DFT results

rev-vdW-DF2 predicts that the reaction SiBrN(CH3)2* → SiN(CH3)2* + Br* on Si-terminated TiSi(210) (axes b < c < a) (remark: not checked against measurements) has a reaction energy relative to isolated adsorbed species, without coadsorbate interactions of -0.03 eV.